Simulation summary

Experiment gives ZrSe2 (phase not stated) a band gap of 1.2 eV (single crystal, 298 K, indirect, E perpendicular to c, optical transmission). HSE06 gives ZrSe2 (P63mc) a theoretical band gap of 1.10 eV. HSE06 gives orthorhombic HfTi2N2 (Immm) (under an applied pressure of 7.5 GPa) a theoretical band gap of 0.00 eV. PBEsol gives tetragonal Zr2CuGe (P4/mmm) a theoretical band gap of 0.00 eV. HSE06 predicts that tetragonal LaHgPO (P4/nmm) has a theoretical band gap of 1.01 eV.